First-principles data

Within r2SCAN ΔSCF, V_O-Y_Zr in monoclinic zirconia (charge -1, on the O site with 3 Zr at 2.05 to 2.16 Å, atom: Zr with 6 O at 2.05 to 2.31 Å, 2.0 Å from the defect) (remark: such values missed their lab check, which had only other elements) is found to have a Zr 3d binding energy shift with respect to the pristine bulk of -1.30 eV, an initial-state term of ΔE_B(Zr 3d) (defective minus perfect crystal) of -0.56 eV and a screening contribution to the Zr 3d binding-energy shift with respect to the pristine crystal of -0.74 eV. A Zr atom (bonded to 1 H at 1.90 Å and 6 O at 2.16 to 2.30 Å; bonded to the added H; 1.3 Å into the orthorhombic Hf0.5Zr0.5O2 from the interface) at an O vacancy with added 2 H (charge -2; 0.1 Å into the amorphous SiO2 from the interface) in a stack of orthorhombic Hf0.5Zr0.5O2(100)/amorphous SiO2 stack was studied in PBEsol ΔSCF on HSE06 geometries (remark: atoms' shifts narrowly missed their lab check; one small model of the interface; the alloy is an ordered stand-in), where its Zr 3d binding energy shift with respect to the same atom without the defect equals -1.98 eV, its ΔE_B^initial(Zr 3d) vs. the same atom without the defect equals -1.57 eV and its core-hole screening contribution to the Zr 3d shift with respect to the same atom in the absence of the defect equals -0.41 eV. Within r2SCAN ΔSCF, V_O-Zr_Y in cubic yttrium oxide in No. 206 (charge +1, on the Y site with 6 O at 2.25 to 2.33 Å, atom: Zr with 5 O at 2.08 to 2.22 Å, part of the defect) (remark: such values missed their lab check, which had only other elements) is found to have a Zr 3d core-level binding energy shift relative to substitutional Zr on the Y site in charge state +1 of -1.08 eV, a Zr 3d BE shift due to initial-state effects, relative to the Zr-on-Y defect at q = +1 of -0.37 eV and a final-state contribution to the Zr 3d core-level shift relative to Zr on the Y site in charge state +1 of -0.71 eV. Within r2SCAN ΔSCF, Sr_Hf-F_O in HZO in No. 7 (polar orthorhombic phase, Hf and Zr in alternate (001) planes, charge -1, on the O site with 2 Hf at 2.04 to 2.13 Å and 1 Zr at 2.17 Å, atom: Zr with 6 O at 2.03 to 2.32 Å and 1 F at 2.15 Å, 2.1 Å from the defect) (remark: such values missed their lab check, which had only other elements) is found to have a Zr 3d binding energy shift with respect to the pristine bulk of 0.00 eV, an initial-state term of ΔE_B(Zr 3d) (defective minus perfect crystal) of -0.03 eV and a screening contribution to the Zr 3d binding-energy shift with respect to the pristine crystal of 0.03 eV. A Zr atom (bonded to 6 O at 1.94 to 2.32 Å; 3.5 Å from the defect's centre; 1.3 Å into the amorphous ZrO2 from the interface) at interstitial H (charge +1; 4.6 Å into the amorphous ZrO2 from the interface) in a stack of a-ZrO2/a-SiO2 stack was studied in HSE06 ΔSCF (remark: atoms' shifts narrowly missed their lab check; one small model of the interface), where its Zr 3d BE shift (reference: mean peak position inside the amorphous ZrO2, defect absent) equals 0.55 eV. Zr_La-N_O in hexagonal lanthanum oxide (charge 0, on the O site with 4 La at 2.37 to 2.45 Å, atom: Zr with 1 N at 1.97 Å and 3 O at 2.05 Å, part of the defect) was studied in PBEsol ΔSCF on r2SCAN geometries (remark: such values missed their lab check, which had only other elements), where its Zr 3d core-level binding energy shift relative to substitutional Zr on the La site in charge state +1 equals -0.83 eV. Within PBEsol ΔSCF on r2SCAN geometries, Zr on Al's site next to a vacancy of N in wurtzite AlN in P63mc (charge -2, atom: Zr with 4 N at 2.16 to 2.89 Å and 3 Al at 2.70 to 2.78 Å, part of the defect) (remark: such values missed their lab check, which had only other elements) is found to have a Zr 3d core-level binding energy shift relative to substitutional Zr on the Al site in charge state +1 of -3.78 eV. Within PBEsol ΔSCF on HSE06 geometries, a Zr atom (bonded to 5 O at 1.98 to 2.14 Å; 2.2 Å from the defect's centre; 1.0 Å into the amorphous ZrO2 from the interface) at an O vacancy (charge +2; 0.1 Å into the amorphous Al2O3 from the interface) in a stack of amorphous ZrO2 on amorphous Al2O3 (remark: atoms' shifts narrowly missed their lab check; one small model of the interface; includes a wider rearrangement of the stack; atoms move off their sites; the defect has rebonded away from its first site) is found to have a Zr 3d binding energy shift with respect to the same atom without the defect of 0.48 eV, a ΔE_B^initial(Zr 3d) vs. the same atom without the defect of 0.42 eV and a core-hole screening contribution to the Zr 3d shift with respect to the same atom in the absence of the defect of 0.06 eV.